LaAuGa6 in P4/mmm, tetragonal / PET-OMAD-S (machine-learned potential) / wavenumber of the lowest-lying optical phonon at the Brillouin zone centre (negative if imaginary): 29.04 1/cm
WC-type niobium(III) nitride, -2% [11-20] uniaxial strain / AM05 / wavenumber of the lowest-lying optical phonon at the Brillouin zone centre (negative if imaginary): 536.4 1/cm
Sn2GeSi9 in P3m1, trigonal / HSE / wavenumber of the lowest-lying optical phonon at the Brillouin zone centre (negative if imaginary): 42.23 1/cm
InGa3P2As2 in P3m1, trigonal, pressure: 1 GPa / LDA / wavenumber of the lowest-lying optical phonon at the Brillouin zone centre (negative if imaginary): 45.39 1/cm
V2Al in Cmcm, orthorhombic, +2% (010) biaxial strain / GGA-PBEsol / wavenumber of the lowest-lying optical phonon at the Brillouin zone centre (negative if imaginary): 139.5 1/cm
ZrTi2S5Se in P3m1 / r2SCAN+D3(BJ) / wavenumber of the lowest-lying optical phonon at the Brillouin zone centre (negative if imaginary): 27.61 1/cm
ilmenite zinc tin trioxide, +2.4% [0001] uniaxial strain / PET-MAD-S 1.6 (machine-learned potential) / wavenumber of the lowest-lying optical phonon at the Brillouin zone centre (negative if imaginary): 112.2 1/cm
Mn2InAl in P4/mmm, tetragonal / PET-OMat-S (machine-learned potential) / wavenumber of the lowest-lying optical phonon at the Brillouin zone centre (negative if imaginary): 112.4 1/cm
Na2CaHfTe4 in P2/m, monoclinic, -0.8% (001) biaxial strain / HSE / wavenumber of the lowest-lying optical phonon at the Brillouin zone centre (negative if imaginary): 48.33 1/cm
beta-cristobalite aluminum orthophosphate / GGA-PBEsol / wavenumber of the lowest-lying optical phonon at the Brillouin zone centre (negative if imaginary): -81.44 1/cm
BaMg2Cu2 in I4/mmm, on the lattice of CaMg2Cu2 / r²SCAN / wavenumber of the lowest-lying optical phonon at the Brillouin zone centre (negative if imaginary): 114.7 1/cm
Li2SrCaBi2 in P-3m1, trigonal / GGA-PBEsol / wavenumber of the lowest-lying optical phonon at the Brillouin zone centre (negative if imaginary): 64.12 1/cm
NbMo5 in Cmmm / PET-OMAD-S (machine-learned potential) / wavenumber of the lowest-lying optical phonon at the Brillouin zone centre (negative if imaginary): 167.2 1/cm
La3Ga2 in I4/mmm, tetragonal, (001) biaxial strain, ε∥ = +3%, ε⊥ = 0 / GGA-PBEsol / wavenumber of the lowest-lying optical phonon at the Brillouin zone centre (negative if imaginary): 43.20 1/cm
SnSi3Ge4 in P3m1, trigonal / PET-MAD-S 1.6 (machine-learned potential) / wavenumber of the lowest-lying optical phonon at the Brillouin zone centre (negative if imaginary): 47.41 1/cm
TiS2 in P63mc / rVV10 / wavenumber of the lowest-lying optical phonon at the Brillouin zone centre (negative if imaginary): 24.81 1/cm
IrAlCu2 in P4mm, tetragonal / HSE / wavenumber of the lowest-lying optical phonon at the Brillouin zone centre (negative if imaginary): 130.8 1/cm
magnetite (ferrosoferric oxide) in Fd-3m, cubic, pressure: 10 GPa / r²SCAN / wavenumber of the lowest-lying optical phonon at the Brillouin zone centre (negative if imaginary): 132.9 1/cm
CoPt4Ni in P4/mmm, tetragonal, +2.25% strain along [100], no Poisson relaxation / EAM (force field) / wavenumber of the lowest-lying optical phonon at the Brillouin zone centre (negative if imaginary): 56.90 1/cm
W2Cr3Mo in Amm2, orthorhombic / MACE-MPA-0 (machine-learned potential) / wavenumber of the lowest-lying optical phonon at the Brillouin zone centre (negative if imaginary): 122.9 1/cm
Ba3Lu2O7 in I4/mmm, tetragonal, -1% (110) biaxial strain / r²SCAN / wavenumber of the lowest-lying optical phonon at the Brillouin zone centre (negative if imaginary): 58.51 1/cm
BaTl2S4 in Cccm, orthorhombic / r²SCAN / wavenumber of the lowest-lying optical phonon at the Brillouin zone centre (negative if imaginary): 31.66 1/cm
Zn2Ge2P3Sb in C2, monoclinic, fixed Zn2Ge2P3As cell / r²SCAN / wavenumber of the lowest-lying optical phonon at the Brillouin zone centre (negative if imaginary): 76.16 1/cm
CB4Cl6O in R3m, at 4.5 GPa / HSE06+D3(BJ) / wavenumber of the lowest-lying optical phonon at the Brillouin zone centre (negative if imaginary): 42.73 1/cm